{"formula": "Zn2InAl3O8", "sg": "R-3m", "xc": "PBE", "hole effective mass mh* harmonically averaged over directions [m0]": 1.855}
{"formula": "ordered GaTe0.25Se0.25S0.5", "sg": "P3m1, trigonal", "case": "+1.6% (0001) biaxial strain, out-of-plane dimension fixed", "xc": "vdW-DF2", "remark": "doubtful: the gap is so narrow that the bands may be inverted", "hole effective mass mh* harmonically averaged over directions [m0]": 0.243}
{"formula": "SnCdO2", "sg": "P4mm, tetragonal", "case": "at 4.5 gigapascals", "xc": "PBE", "remark": "doubtful: the gap is so narrow that the bands may be inverted", "hole effective mass mh* harmonically averaged over directions [m0]": 0.475}
{"formula": "CaCO3", "sg": "Pnma, orthorhombic", "case": "biaxial ε∥ = +2.4%, (001) plane", "xc": "r2SCAN", "remark": "doubtful", "hole effective mass mh* harmonically averaged over directions [m0]": 2.802}